Simulation summary

We ran r²SCAN+rVV10 on MoWTe2S2 (100) [Pmma, orthorhombic] and found that its surface energy is 0.19 J m⁻².

When BiRhHf (100) [F-43m, cubic] is calculated with r²SCAN+rVV10, the surface energy is 1.78 J m⁻².

When the (101) surface of CsPbF3 [P4mm] is calculated with r²SCAN+rVV10, the surface energy is 0.20 J m⁻².

We ran DFT-r2SCAN on TiCo2O6 (10-1) [P21/c, monoclinic] and found that its surface energy is 1.18 J m⁻².

When hexagonal NbSi2 (11-22) is calculated with DFT-PBEsol, the surface energy is 2.39 J m⁻².

We ran DFT-r2SCAN on the (100) surface of Gd2Ta2O5N2 [I4122] and found that its surface energy is 2.27 J m⁻².

When the (100) surface of L12 Fe3Pt [Pm-3m] is calculated with DFT-r2SCAN, the surface energy is 2.33 J m⁻².

We ran DFT-r2SCAN on the (110) surface of BaNi2P8 [I4/mmm] (no spin) and found that its surface energy is 0.23 J m⁻².

We ran DFT-r2SCAN on RbB2AsO6 (10-17) [R-3, rhombohedral] and found that its surface energy is 0.65 J m⁻².

We ran DFT-r2SCAN on W2Ta2B (131) [Cmcm, orthorhombic] and found that its surface energy is 3.46 J m⁻².

When Ga2Au2Ba (001) [I4/mmm, tetragonal] is calculated with r²SCAN+rVV10, the surface energy is 0.97 J m⁻².

When the (11-23) surface of Ir3Si2 [R-3c] is calculated with DFT-r2SCAN, the surface energy is 1.94 J m⁻².

We ran DFT-r2SCAN on the (110) surface of Mo2B [I4/m] and found that its surface energy is 3.27 J m⁻².

When CaCrTiP3O12 (10-14) [R3c, rhombohedral] is calculated with r²SCAN+U, the surface energy is 0.84 J m⁻².

We ran DFT-r2SCAN on InCuDy (11-21) [P-62m, hexagonal] and found that its surface energy is 1.21 J m⁻².

When TaAl3Ga2PbO11 (10-11) [P63mc, hexagonal] is calculated with DFT-r2SCAN, the surface energy is 1.40 J m⁻².

We ran DFT-r2SCAN on the (110) surface of MgHgCd2S4 [I-42m] and found that its surface energy is 0.46 J m⁻².

When Ga2In2ZnAs4Te (101) [P1, triclinic] is calculated with r²SCAN+rVV10, the surface energy is 0.73 J m⁻².

We ran DFT-r2SCAN on YSiS3 (0001) [R-3, rhombohedral] and found that its surface energy is 0.03 J m⁻².

We ran DFT-r2SCAN on ordered Mg0.5Zn0.5Cl2 (010) [P21/c, monoclinic] and found that its surface energy is 0.09 J m⁻².

We ran DFT-r2SCAN on Lu4Li3Na3O9 (0001) [R3m, rhombohedral] (remark: may be polar) and found that its surface energy is 2.07 J m⁻².

When Ga3In3Tl2Te14 (101) [I-4, tetragonal] is calculated with DFT-r2SCAN, the surface energy is 0.23 J m⁻².

We ran r²SCAN+rVV10 on ordered SbTe0.5S2.5 (010) [Cmcm, orthorhombic] (remark: perhaps lowered by a distortion) and found that its surface energy is 0.14 J m⁻².

When AlCs8O4 (110) [Ibam, orthorhombic] is calculated with DFT-r2SCAN, the surface energy is 0.07 J m⁻².

We ran DFT-PBEsol on SnAlTa6 (221) [Pm-3, cubic] and found that its surface energy is 2.23 J m⁻².

We ran DFT-r2SCAN on ZnMgSrSb2 (0001) [P3m1, trigonal] and found that its surface energy is 0.46 J m⁻².

When HfLuHO3 (0001) [R3m, rhombohedral] is calculated with DFT-r2SCAN (remark: may be polar), the surface energy is 1.27 J m⁻².

When HgCu2SiTeS3 (11-1) [Cm, monoclinic] is calculated with DFT-r2SCAN (remark: may be polar), the surface energy is 0.41 J m⁻².

When the (113) surface of Mg8GeSb [Pmmm] is calculated with r²SCAN+rVV10, the surface energy is 0.67 J m⁻².

We ran DFT-r2SCAN on Pd2S (101) [P42/nnm, tetragonal] and found that its surface energy is 0.09 J m⁻².

When SnTiF6 (22-1) [P1, triclinic] is calculated with DFT-r2SCAN (remark: perhaps lowered by a distortion), the surface energy is 0.22 J m⁻².

We ran r²SCAN+rVV10 on the (001) surface of PbS2 [P2] and found that its surface energy is 0.20 J m⁻².